## bare TiN(100), reaction Mo(CO)6 → Mo(CO)5* + CO* at a full inhibitor layer of benzenethiol (bound by PhSH → C6H5S* + ½ H2; 2.8 per nm²), less one molecule per cell,, 1.78 nm² cell, gas at 10 Pa
transition-state theory on optB88-vdW//r2SCAN+rVV10 results
remark: not checked against measurements; the inhibitors move aside, over an unknown barrier; with estimated vibrations
log10 of the backward rate constant (s⁻¹) at 250 °C: 4.8

## bare Mo(110), reaction Ru(acac)2(CO)2 → C12H13O6Ru* + H* (by C-H scission; Ru(acac)2(CO)2 = bis(acetylacetonato)dicarbonylruthenium), 1.54 nm² cell, gas at 10 Pa
transition-state theory on rev-vdW-DF2//r2SCAN+rVV10 results
remark: this method missed its lab check on sticking probabilities; a lower path may exist; with estimated vibrations
log10 of the backward rate constant (s⁻¹) at 250 °C: -1.9
log10 of the reaction probability at 250 °C: 0.0

## bare Cu(111), reaction Ru(C6H6)(chd) → C12H13Ru* + H* (by C-H scission; Ru(C6H6)(chd) = (benzene)(1,3-cyclohexadiene)ruthenium) at a full inhibitor layer of aniline (bound by aniline → C6H6N* + ½ H2; 5.4 per nm²), less one molecule per cell,, 1.48 nm² cell, gas at 10 Pa
transition-state theory on r2SCAN+rVV10 results
remark: not checked against measurements; a higher saddle may lie on the way; a surface atom is drawn up, over an unknown barrier; an unconfirmed saddle; with estimated vibrations
log10 of the backward rate constant (s⁻¹) at 250 °C: 8.3

## bare W(110), reaction C3H7Si* → C3H7* + Si* at a full inhibitor layer of trichloro(propyl)silane (bound by Si(nPr)Cl3 → SiC3H7* + 3 Cl*; 1.3 per nm²), 1.48 nm² cell
transition-state theory on optB88-vdW//r2SCAN+rVV10 results
remark: r2SCAN+rVV10 missed its lab check on layers' densities and losses; the products may lie far above their lowest places; with estimated vibrations
log10 of the backward rate constant (s⁻¹) at 250 °C: 10.4